First-principles data

r²SCAN gives La₃ScNi₈ in #160 an Im ε_inter at ħω = 3 eV of 18 and an Im ε_inter at ħω = 5 eV of 8.5.
r²SCAN predicts that AlB2-type CaGa₂ has an Im ε_inter at ħω = 0.5 eV of 14, an Im ε_inter at ħω = 0.75 eV of 15, an Im ε_inter at ħω = 1 eV of 13, an Im ε_inter at ħω = 1.25 eV of 8.3, an Im ε_inter at ħω = 1.5 eV of 3.8 and an Im ε_inter at ħω = 2 eV of 25.
r²SCAN predicts that Y2Ru3Pd in R-3m has an Im ε_inter at ħω = 0.5 eV of 54, an Im ε_inter at ħω = 0.75 eV of 53, an Im ε_inter at ħω = 1 eV of 63, an Im ε_inter at ħω = 1.25 eV of 65, an Im ε_inter at ħω = 1.5 eV of 51 and an Im ε_inter at ħω = 2 eV of 33.
r²SCAN predicts that Ca3Au3Ga2 in Cmcm has an Im ε_inter at ħω = 3 eV of 7.4 and an Im ε_inter at ħω = 5 eV of 5.8.
r²SCAN gives La8RhAl2 in Immm an Im ε_inter at ħω = 3 eV of 12 and an Im ε_inter at ħω = 5 eV of 6.2.
r²SCAN gives HfRh₂Pt in #123 an Im ε_inter at ħω = 0.5 eV of 15, an Im ε_inter at ħω = 0.75 eV of 35, an Im ε_inter at ħω = 1 eV of 36, an Im ε_inter at ħω = 1.25 eV of 29, an Im ε_inter at ħω = 1.5 eV of 28 and an Im ε_inter at ħω = 2 eV of 15.
r²SCAN gives Sc₃Ni₂Rh in #123 an Im ε_inter at ħω = 0.5 eV of 50, an Im ε_inter at ħω = 0.75 eV of 50, an Im ε_inter at ħω = 1 eV of 19, an Im ε_inter at ħω = 1.25 eV of 13, an Im ε_inter at ħω = 1.5 eV of 10 and an Im ε_inter at ħω = 2 eV of 7.1.
r²SCAN predicts that YPt₇Sn₂Ge₂ in #139 has an Im ε_inter at ħω = 0.5 eV of 85, an Im ε_inter at ħω = 0.75 eV of 68, an Im ε_inter at ħω = 1 eV of 39, an Im ε_inter at ħω = 1.25 eV of 26, an Im ε_inter at ħω = 1.5 eV of 20 and an Im ε_inter at ħω = 2 eV of 20.
r²SCAN gives BaSr₂In₃ in #123 an Im ε_inter at ħω = 0.5 eV of 32, an Im ε_inter at ħω = 0.75 eV of 20, an Im ε_inter at ħω = 1 eV of 18, an Im ε_inter at ħω = 1.25 eV of 18, an Im ε_inter at ħω = 1.5 eV of 18 and an Im ε_inter at ħω = 2 eV of 12.
r²SCAN gives CuSeS in #31 an Im ε_inter at ħω = 3 eV of 8.9 and an Im ε_inter at ħω = 5 eV of 6.4.
r²SCAN predicts that BaSn₂ in #141 has an Im ε_inter at ħω = 3 eV of 12 and an Im ε_inter at ħω = 5 eV of 6.7.
r²SCAN gives Ti₃Ru₂Zn in #123 an Im ε_inter at ħω = 0.5 eV of 43, an Im ε_inter at ħω = 0.75 eV of 30, an Im ε_inter at ħω = 1 eV of 31, an Im ε_inter at ħω = 1.25 eV of 31, an Im ε_inter at ħω = 1.5 eV of 32 and an Im ε_inter at ħω = 2 eV of 30.
r²SCAN predicts that Mg₂Rh₄In₂B in #139 has an Im ε_inter at ħω = 3 eV of 10 and an Im ε_inter at ħω = 5 eV of 8.1.
r²SCAN gives ZrFeCo in Imma an Im ε_inter at ħω = 3 eV of 19 and an Im ε_inter at ħω = 5 eV of 8.6.
r²SCAN predicts that Ti₂Nb₈Rh in #12 has an Im ε_inter at ħω = 0.5 eV of 173, an Im ε_inter at ħω = 0.75 eV of 89, an Im ε_inter at ħω = 1 eV of 54, an Im ε_inter at ħω = 1.25 eV of 40, an Im ε_inter at ħω = 1.5 eV of 32 and an Im ε_inter at ħω = 2 eV of 21.
r²SCAN gives Mg₄Rh₅Sn in #123 an Im ε_inter at ħω = 0.5 eV of 62, an Im ε_inter at ħω = 0.75 eV of 38, an Im ε_inter at ħω = 1 eV of 23, an Im ε_inter at ħω = 1.25 eV of 20, an Im ε_inter at ħω = 1.5 eV of 17 and an Im ε_inter at ħω = 2 eV of 15.
r²SCAN predicts that VRu₃ in #25 has an Im ε_inter at ħω = 0.5 eV of 173, an Im ε_inter at ħω = 0.75 eV of 117, an Im ε_inter at ħω = 1 eV of 78, an Im ε_inter at ħω = 1.25 eV of 56, an Im ε_inter at ħω = 1.5 eV of 48 and an Im ε_inter at ħω = 2 eV of 47.
r²SCAN gives VSiAs in #129 an Im ε_inter at ħω = 0.5 eV of 27, an Im ε_inter at ħω = 0.75 eV of 19, an Im ε_inter at ħω = 1 eV of 14, an Im ε_inter at ħω = 1.25 eV of 17, an Im ε_inter at ħω = 1.5 eV of 17 and an Im ε_inter at ħω = 2 eV of 22.
r²SCAN predicts that ScZr₄Rh in #12 has an Im ε_inter at ħω = 3 eV of 15 and an Im ε_inter at ħω = 5 eV of 9.1.
r²SCAN predicts that TaPtSi in #189 has an Im ε_inter at ħω = 3 eV of 13 and an Im ε_inter at ħω = 5 eV of 12.
r²SCAN predicts that La₂MgSn₈ in #123 has an Im ε_inter at ħω = 0.5 eV of 125, an Im ε_inter at ħω = 0.75 eV of 73, an Im ε_inter at ħω = 1 eV of 47, an Im ε_inter at ħω = 1.25 eV of 37, an Im ε_inter at ħω = 1.5 eV of 31 and an Im ε_inter at ħω = 2 eV of 18.
r²SCAN gives LaY₄S₅ in #71 an Im ε_inter at ħω = 3 eV of 1.3 and an Im ε_inter at ħω = 5 eV of 3.2.
r²SCAN predicts that YbFe₂P₂ in #139 has an Im ε_inter at ħω = 3 eV of 9.0 and an Im ε_inter at ħω = 5 eV of 9.6.
r²SCAN gives SrCu₂Zn₁₀ in #69 an Im ε_inter at ħω = 3 eV of 11 and an Im ε_inter at ħω = 5 eV of 4.1.
r²SCAN gives Y₂SiAs in #63 an Im ε_inter at ħω = 0.5 eV of 19, an Im ε_inter at ħω = 0.75 eV of 14, an Im ε_inter at ħω = 1 eV of 12, an Im ε_inter at ħω = 1.25 eV of 14, an Im ε_inter at ħω = 1.5 eV of 15 and an Im ε_inter at ħω = 2 eV of 7.8.
r²SCAN gives LaRh₃Si₂ in #191 an Im ε_inter at ħω = 0.5 eV of 26, an Im ε_inter at ħω = 0.75 eV of 35, an Im ε_inter at ħω = 1 eV of 34, an Im ε_inter at ħω = 1.25 eV of 28, an Im ε_inter at ħω = 1.5 eV of 18 and an Im ε_inter at ħω = 2 eV of 15.
r²SCAN predicts that ScTiFe4 in F-43m has an Im ε_inter at ħω = 0.5 eV of 27, an Im ε_inter at ħω = 0.75 eV of 46, an Im ε_inter at ħω = 1 eV of 52, an Im ε_inter at ħω = 1.25 eV of 33, an Im ε_inter at ħω = 1.5 eV of 35 and an Im ε_inter at ħω = 2 eV of 30.
r²SCAN predicts that NiPSe in Pmn21 has an Im ε_inter at ħω = 0.5 eV of 46, an Im ε_inter at ħω = 0.75 eV of 28, an Im ε_inter at ħω = 1 eV of 21, an Im ε_inter at ħω = 1.25 eV of 15, an Im ε_inter at ħω = 1.5 eV of 15 and an Im ε_inter at ħω = 2 eV of 15.
r²SCAN predicts that La3Pd7Ga4 in C2/m has an Im ε_inter at ħω = 0.5 eV of 69, an Im ε_inter at ħω = 0.75 eV of 50, an Im ε_inter at ħω = 1 eV of 38, an Im ε_inter at ħω = 1.25 eV of 27, an Im ε_inter at ħω = 1.5 eV of 22 and an Im ε_inter at ħω = 2 eV of 16.
r²SCAN predicts that Ba2Au2Zn15 in R-3m has an Im ε_inter at ħω = 0.5 eV of 116, an Im ε_inter at ħω = 0.75 eV of 73, an Im ε_inter at ħω = 1 eV of 56, an Im ε_inter at ħω = 1.25 eV of 45, an Im ε_inter at ħω = 1.5 eV of 36 and an Im ε_inter at ħω = 2 eV of 26.
r²SCAN predicts that La₃Rh₄Al₂ in #12 has an Im ε_inter at ħω = 3 eV of 14 and an Im ε_inter at ħω = 5 eV of 6.2.
r²SCAN predicts that SrMgSn in P63mc has an Im ε_inter at ħω = 0.5 eV of 0.37, an Im ε_inter at ħω = 0.75 eV of 0.25, an Im ε_inter at ħω = 1 eV of 0.35, an Im ε_inter at ħω = 1.25 eV of 5.5, an Im ε_inter at ħω = 1.5 eV of 13 and an Im ε_inter at ħω = 2 eV of 45.